First-principles data

According to PBEsol, trigonal ordered Hf₀.₅Ti₁.₅BiP (space group P3m1, No. 156) has a density of states within about 0.2 eV of the Fermi level of 0.381 states/eV per atom, a shear modulus (Hill average) of 66.78 GPa, a Young's modulus (Hill average) of 168.1 GPa, an elastic constant C11 of 178.1 GPa, an elastic constant C12 of 77.26 GPa and an elastic constant C13 of 87.63 GPa.

At the r²SCAN level, rhombohedral Al₃NiCo₃ (space group R3m, No. 160) shows a density of states within about 0.2 eV of the Fermi level of 0.901 states/eV per atom, a spin polarisation near the Fermi level of -63.47 % and a largest spin moment on one atom of 1.754 μB.